First-principles data

- Pt2 Si1 Ta1 (space group Pmc2₁), -0.75% uniaxial strain along [001]: r2SCAN density of states within about 0.2 eV of the Fermi energy 0.438 states/eV per atom
- ordered Ta₀.₂₅Nb₀.₇₅N (space group Pmm2), -3% biaxial strain in the (001) plane: r2SCAN density of states within about 0.2 eV of the Fermi energy 0.167 states/eV per atom
- As1 Mn1 Sb1 V1 (space group P3m1), at 4 GPa: PBEsol density of states within about 0.2 eV of the Fermi energy 0.824 states/eV per atom, average Fermi velocity 2.291 10⁵ m/s, spin polarization near EF -15.15 %, largest local spin magnetic moment μ_spin 2.469 μ_B
- In1 Ni1 (space group P3m1), on the lattice of AgIn: PBE (remark: doubtful) density of states within about 0.2 eV of the Fermi energy 1.185 states/eV per atom, average Fermi velocity 2.364 10⁵ m/s
- Ir1 Ni1 Ru2 (space group Pmm2): PBEsol density of states within about 0.2 eV of the Fermi energy 1.192 states/eV per atom, average Fermi velocity 3.108 10⁵ m/s
- As1 Nb3 (space group Pm-3n), +2.25% shear strain between [001] and [110]: PBEsol (remark: doubtful) density of states within about 0.2 eV of the Fermi energy 0.457 states/eV per atom
- AlB2-type ZrB2 (space group P6/mmm): RPBE density of states within about 0.2 eV of the Fermi energy 0.100 states/eV per atom
- Ni1 Si2 Zr1 (space group Pmn2₁): PBE density of states within about 0.2 eV of the Fermi energy 0.295 states/eV per atom